Q: What does revTPSS give for tetragonal Zn₄HgSTe₄ in I-4 (remark: doubtful: it includes the strain energy of another functional's geometry)?
A: The formation energy per atom is -0.35 eV atom⁻¹.